Task: estimate the HSE06 result for a single N-for-O substitution in a low-density model of amorphous InGaZnO4 at 4.75 g/cm³ (parent site O, CN = 3: Ga (1.82 Å), In (2.06 Å), In (2.11 Å)) (remark: a learned potential made the glass; not checked against measurements, and a related check on crystals missed; one site in one model).
Answer: reaction energy Er for occupying the vacant O site from ½N2 (charge state going from 0 to -1, electron chemical potential at the CBM, negative if downhill) 1.08 eV and reaction energy Er for occupying the vacant O site from ½N2 (charge state going from +2 to -1, electron chemical potential at the CBM, negative if downhill) 0.53 eV